DFT results

| Formula | Symmetry | System | Functional | Remark | Result |
|---|---|---|---|---|---|
| Nd2O2Se (neodymium oxyselenide) | No. 164 | +2% biaxial strain in the (0001) plane | DFT-PBEsol | - | magnetic moment 1.20 μB/atom |
| Al2AsSb | No. 216 | - | PET-OMAD-S (machine-learned potential) | - | E_f -0.24 eV/atom |
| Hf3N8Si3 | No. 174 | - | HSE06@PBE | - | calculated E_gap 3.56 eV |
| Bi2Te3 (dibismuth tritelluride) | - | atomically thin sheet | HSE06@PBE | - | ionisation energy 5.58 eV |
| Ge3Si5Sn2 | No. 160 | - | DFT-PBE | - | cell length a 4.090 Å; lattice constant c 50.22 Å; density 4.078 g/cc; average nearest-neighbour interatomic distance 2.452 Å; distance from tin to the closest atom in its first coordination shell 2.552 Å; first-shell Sn bond distance (max.) 2.680 Å |
| Al2AsN | No. 8 | -1% biaxial strain in the (010) plane | DFT-PBEsol | - | volume 15.4 Å³/atom |
| NbSSe3W | No. 156 | +1% biaxial strain in the (0001) plane | GFN1-xTB (tight binding) | - | density of states within about 0.2 eV of the Fermi energy 0.784 states/eV per atom; total energy per atom referenced to zero strain 1.505 meV atom⁻¹; avg. in-plane stress (+ = tension) 1.445 GPa |
| C4HfSi3 | No. 156 | - | MACE-MPA-0 (machine-learned potential) | - | elastic constant C11 318.2 GPa; elastic constant C12 121.6 GPa; elastic constant C13 112.0 GPa; elastic constant C33 328.9 GPa; elastic constant C44 -28.32 GPa |
| AsBaIn | No. 194 | - | PET-OMAD-S (machine-learned potential) | - | frequency of the lowest Γ-point optical mode (negative values denote imaginary frequencies) -52.58 cm^-1 |
| MgFe6GaGe5 | P-6m2 | - | DFT-PBE | - | cell length a 5.011 Å; lattice constant c 8.122 Å |
| BaNiO6SrW | No. 216 | +1.6% uniaxial strain along [001] | DFT-PBEsol | - | max. atomic spin moment ms 1.579 μ_B; total energy per atom referenced to zero strain 1.618 meV atom⁻¹; uniaxial stress σ (positive in tension) 2.719 GPa |
| ScPb2VO6 | Amm2 | - | DFT (LDA) | - | volume 12.9 Å³/atom |
| CoFeLa4O8 | No. 65 | - | PBE+U | - | cell length a 5.548 Å; b-axis lattice constant 12.60 Å; lattice constant c 5.579 Å |
| CsF3Ti | No. 221 | - | PET-OMat-S (machine-learned potential) | - | volume 16.5 Å³/atom |
| Ag3Zn3Sn2 | Pmm2 | - | DFT-PBEsol | doubtful: it includes the strain energy of another functional's geometry | E_f 0.04 eV/atom |
| In2OTe | No. 166 | - | DFT-PBE | - | calculated E_gap 0.00 eV |